{"formula": "MoRu2", "sg": "Cmcm", "case": "(311) surface", "xc": "DFT-r2SCAN", "E_surf [J/m²]": 2.81}
{"formula": "NbP", "sg": "I4₁md", "case": "(105) surface", "xc": "DFT-r2SCAN", "E_surf [J/m²]": 2.34}